{"formula": "hydroxylated hexagonal La2O3(0001) at a coverage of 10.0 OH per nm²", "case": "reaction O-Zr(C5H5)(NMe2)2* + H2O → O-Zr(C5H5)(NMe2)(OH)* + HNMe2 (co-reactant's ligand exchange; following O-H* + ZrCp(NMe2)3 → O-Zr(C5H5)(NMe2)2* + HNMe2; the grafted Zr is bonded to one O and one OH of the surface), 1.20 nm² cell", "xc": "rev-vdW-DF2//r2SCAN+rVV10", "remark": "not checked against measurements", "precursor-state adsorption energy before reaction (negative = bound) [eV]": -0.78, "energy of reaction between isolated reactants and isolated products [eV]": -0.90, "reaction energy to the adsorbed product state, referenced to the separated reactants, before desorption [eV]": -0.93, "desorption energy of the gaseous product [eV]": 0.04}
{"formula": "α-cristobalite SiO2(101) with 4.9 single silanols per nm²", "case": "reaction O-VO(OiPr)2* + H2O → O-V(OH)2(OiPr)2* (addition across a double bond; following O-H* + VO(OiPr)3 → O-VO(OiPr)2* + iPrOH; the grafted V is bonded to one O of the surface), 1.63 nm² cell", "xc": "rev-vdW-DF2//r2SCAN+rVV10", "remark": "not checked against measurements", "precursor-state adsorption energy before reaction (negative = bound) [eV]": -0.68, "reaction energy ΔE, separated reactants → product [eV]": 0.24, "energy of reaction from isolated reactants to product, at the best site identified [eV]": 0.13}
{"formula": "adsorbate-free InAs(110)", "case": "reaction MeOH → OMe* + H* (dissociative adsorption), 1.57 nm² cell", "xc": "rev-vdW-DF2//r2SCAN+rVV10", "remark": "not checked against measurements", "precursor-state adsorption energy before reaction (negative = bound) [eV]": -0.76, "reaction energy ΔE, separated reactants → product [eV]": 0.26, "energy of reaction from isolated reactants to product, at the best site identified [eV]": -0.05}
{"formula": "chlorinated monoclinic HfO2(-111), with 9.2 Cl per nm²", "case": "ligand transfer Cl* + Hdmae → dmae* + HCl (dmae = 2-dimethylaminoethoxide), which hands dmae to a top Hf atom (originally bonded to 4 O and 3 Cl), 1.31 nm² cell", "xc": "ωB97M-V//r2SCAN+rVV10", "remark": "not checked against measurements; includes the strain of a crowded layer", "adsorption energy of the unreacted molecule (negative = exothermic) [eV]": -0.82}
{"formula": "fluorinated α-Al2O3(0001) with 10.2×10¹⁴ F/cm²", "case": "ligand transfer F* + HCOOH → HCOO* + HF, which hands HCOO to a top Al atom (originally bonded to 2 O and 2 F), 1.37 nm² cell", "xc": "ωB97M-V//r2SCAN+rVV10", "remark": "not checked against measurements; the starting site has a lower form", "adsorption energy of the unreacted molecule (negative = exothermic) [eV]": -1.70, "E_rxn, isolated reactants to isolated products [eV]": -0.41, "reaction energy to the adsorbed products, referenced to the separated reactants, excluding desorption [eV]": -1.33, "product desorption energy [eV]": 0.92}
{"formula": "clean adatom-covered Ge(111)-(2×2) surface", "case": "reaction Si4H10(g) → Si2H5* + Si2H5* (dissociative adsorption; Si2H5 goes to the Ge rest atom and Si2H5 to the Ge adatom) at an adatom and the nearest rest atom (bare Ge and bare Ge), 1.66 nm² cell", "xc": "HSE06-D3(BJ)//r2SCAN+rVV10", "remark": "not checked against measurements", "precursor-state adsorption energy before reaction (negative = bound) [eV]": -0.90, "reaction energy ΔE, separated reactants → product [eV]": -1.91}
{"formula": "Si(100)-2×1 with the dangling bond of every dimer atom saturated by one H", "case": "etch step (*Si)2(*SiH)SiBr + Br2(g) → (*Si)2SiBr2 + *SiHBr (Br2 breaking the Si-Si dimer bond), 1.18 nm² cell", "xc": "HSE06-D3(BJ)//r2SCAN+rVV10 with a ωB97M-V cluster correction", "remark": "not checked against measurements", "adsorption energy of the pre-reaction complex (negative if exothermic) [eV]": -0.41}
{"formula": "clean InSb(110)", "case": "reaction Al(CH3)3(g) → Al(CH3)2* + CH3* (dissociative adsorption; Al(CH3)2 goes to the Sb atom and CH3 to the In atom) at two bonded surface atoms (bare In and bare Sb), 1.80 nm² cell", "xc": "HSE06-D3(BJ)//r2SCAN+rVV10", "remark": "not checked against measurements", "precursor-state adsorption energy before reaction (negative = bound) [eV]": -0.94, "reaction energy ΔE, separated reactants → product [eV]": -1.02}
{"formula": "a-Si3N4 with 4.3 NH2/nm² and 4.3 NH/nm²", "case": "etch step (*N)SiF3 + HF(g) → *NH + SiF4(g) (HF breaking the last Si-N back bond; once the site has reacted with 2 HF), at the Si that starts bonded to F at 1.57, F at 1.58, F at 1.59 and N at 1.68 Å, whose 1.68 Å bond breaks, 1.16 nm² cell", "xc": "r2SCAN+rVV10", "remark": "not checked against measurements; one patch of a glass that a learned potential made; one site of one small amorphous model; the reference surface relaxed to a lower form; the surface is metastable, as it has a lower form", "adsorption energy of the pre-reaction complex (negative if exothermic) [eV]": -0.84}
{"formula": "otherwise uncovered (10-10) surface of InN", "case": "reaction H2(g) + C2H5* → H* + C2H6(g) (exchange with a surface group; the molecule's H atom bonds to the surface group's C atom, and the rest of the molecule stays on the surface) at a surface In atom, a neighbouring N bears H, 1.61 nm² cell", "xc": "rev-vdW-DF2//r2SCAN+rVV10", "remark": "not checked against measurements", "precursor-state adsorption energy before reaction (negative = bound) [eV]": -0.10, "energy of reaction between isolated reactants and isolated products [eV]": 0.16, "reaction energy to the adsorbed product state, referenced to the separated reactants, before desorption [eV]": -0.13, "desorption energy of the gaseous product [eV]": 0.29}
{"formula": "clean cation-polar (A) InP(111)-2×2 surface", "case": "reaction AsH3(g) → AsH2* + H* (dissociative adsorption; AsH2 goes to the In atom and H to the P atom) at two bonded surface atoms (bare In and bare P), 1.80 nm² cell", "xc": "ωB97M-V//r2SCAN+rVV10", "remark": "not checked against measurements", "precursor-state adsorption energy before reaction (negative = bound) [eV]": -0.39, "reaction energy ΔE, separated reactants → product [eV]": -0.86}
{"formula": "Pt(111) with 0.25 ML O in fcc hollow sites (2×2)", "case": "etch step *Pt + *OH + HCl(g) → *Pt-Cl + H2O(g) (HCl turning OH into H2O; once the site has reacted with 1 HCl), 1.07 nm² cell", "xc": "rev-vdW-DF2//r2SCAN+rVV10", "remark": "not checked against measurements; its electronic state is in doubt", "adsorption energy of the unreacted molecule (negative = exothermic) [eV]": -0.31, "E_rxn, isolated reactants to isolated products [eV]": -0.97, "overall reaction energy at the most favorable site found, separated reactants to separated products [eV]": -1.00, "reaction energy to the adsorbed products, referenced to the separated reactants, excluding desorption [eV]": -1.68, "product desorption energy [eV]": 0.71}